Computed values

compound; symmetry; system; theory; result; expt.
LiMg₂CoFeS₅; P3m1; -; r2SCAN meta-GGA; "mass density 3.03 g cm⁻³; energy above the convex hull of competing phases 116 meV atom⁻¹; E_coh per atom 3.96 eV atom⁻¹; DOS(EF) 0.31 per eV per atom"; -
Hf₆V₂Ge; C2/m; -; r2SCAN meta-GGA; "mass density 11.57 g cm⁻³; energy above the convex hull of competing phases 64 meV atom⁻¹; E_coh per atom 5.89 eV atom⁻¹; DOS(EF) 0.80 per eV per atom"; -
CaBe(CO₃)₂; C222₁; -; r2SCAN meta-GGA; "mass density 2.13 g cm⁻³; energy above the convex hull of competing phases 28 meV atom⁻¹; E_coh per atom 6.01 eV atom⁻¹"; -
PtP₂S₆; C2/m; -; rev-vdW-DF2; "mass density 3.46 g cm⁻³; energy above the convex hull of competing phases 68 meV atom⁻¹"; -
FeNb₂O₇; P1̄; -; r2SCAN+U+rVV10; "mass density 4.79 g cm⁻³; energy above the convex hull of competing phases 37 meV atom⁻¹"; -
BiAl₂Se₅; P1; -; r2SCAN+rVV10; "mass density 4.95 g cm⁻³; energy above the convex hull of competing phases 60 meV atom⁻¹; E_coh per atom 3.64 eV atom⁻¹"; -
InRuO₄; P2₁/c; -; r2SCAN meta-GGA; "mass density 6.61 g cm⁻³; energy above the convex hull of competing phases 5 meV atom⁻¹; E_coh per atom 4.71 eV atom⁻¹"; -
RbK2P; Fm-3m; -; LAK; "mass density 2.60 g cm⁻³; energy above the convex hull of competing phases 18 meV atom⁻¹"; -
RhSbTeO₆; P2₁/c; -; r2SCAN+rVV10; "mass density 6.75 g cm⁻³; energy above the convex hull of competing phases 52 meV atom⁻¹; E_coh per atom 4.37 eV atom⁻¹"; -
Ru₂IrO₅; Pmn2₁; -; r2SCAN meta-GGA; "mass density 9.09 g cm⁻³; energy above the convex hull of competing phases 53 meV atom⁻¹; E_coh per atom 5.27 eV atom⁻¹; DOS(EF) 0.43 per eV per atom"; -
Ca₂NiMoO₆; P2₁/c; -; r2SCAN meta-GGA; "mass density 4.85 g cm⁻³; energy above the convex hull of competing phases 7 meV atom⁻¹; E_coh per atom 5.67 eV atom⁻¹"; -
AlRhZrO₅; Pbca; -; r2SCAN meta-GGA; "mass density 6.10 g cm⁻³; energy above the convex hull of competing phases 67 meV atom⁻¹; E_coh per atom 6.28 eV atom⁻¹"; -
LiFeSi2O6; C2; -; r2SCAN+U; "mass density 2.65 g cm⁻³; energy above the convex hull of competing phases 38 meV atom⁻¹"; -
CuAuSe2; C2/m; -; r2SCAN+rVV10; "mass density 8.85 g cm⁻³; DOS(EF) 0.264 per eV per atom"; -
Ca₄O₃; P4/mmm; -; r2SCAN meta-GGA; "mass density 2.98 g cm⁻³; energy above the convex hull of competing phases 111 meV atom⁻¹; E_coh per atom 5.06 eV atom⁻¹"; -
Se; R3̄; -; r2SCAN+rVV10; "mass density 4.82 g cm⁻³; E_coh per atom 2.68 eV atom⁻¹"; "density = 4.71 g/cm³ (rhombohedral Se6); Se (P3121): cohesive energy = 233 kJ/mol (enthalpy of atomization at 298 K)"
CmPS₃; P1̄; -; r2SCAN+rVV10; "mass density 5.04 g cm⁻³; energy above the convex hull of competing phases 86 meV atom⁻¹; E_coh per atom 4.61 eV atom⁻¹"; -
CuZn₃O₃; Pmm2; -; r2SCAN meta-GGA; "mass density 6.19 g cm⁻³; energy above the convex hull of competing phases 47 meV atom⁻¹; E_coh per atom 3.76 eV atom⁻¹; DOS(EF) 0.06 per eV per atom"; -
CoPdZrO₆; P2₁/c; -; r2SCAN+U; "mass density 6.41 g cm⁻³; energy above the convex hull of competing phases 122 meV atom⁻¹"; -
NaTa₂Se; P4/nmm; spin polarization neglected; r2SCAN meta-GGA; "mass density 9.15 g cm⁻³; E_coh per atom 5.31 eV atom⁻¹; DOS(EF) 0.637 per eV per atom"; -
Sn₃O₂; Cmme; -; r2SCAN+rVV10; "mass density 6.87 g cm⁻³; energy above the convex hull of competing phases 171 meV atom⁻¹; E_coh per atom 4.22 eV atom⁻¹; DOS(EF) 0.20 per eV per atom"; -
Sr₂Mg₃O₅; C2/m; -; r2SCAN meta-GGA; "mass density 4.32 g cm⁻³; energy above the convex hull of competing phases 74 meV atom⁻¹; E_coh per atom 5.19 eV atom⁻¹"; -
CaMnBeP₂; P2₁/m; -; r2SCAN meta-GGA; "mass density 3.10 g cm⁻³; energy above the convex hull of competing phases 31 meV atom⁻¹; E_coh per atom 4.07 eV atom⁻¹"; -
Au2TiSi; P4/nmm; -; r2SCAN meta-GGA; "mass density 11.66 g cm⁻³; energy above the convex hull of competing phases 88 meV atom⁻¹; E_coh per atom 4.36 eV atom⁻¹; DOS(EF) 0.33 per eV per atom"; -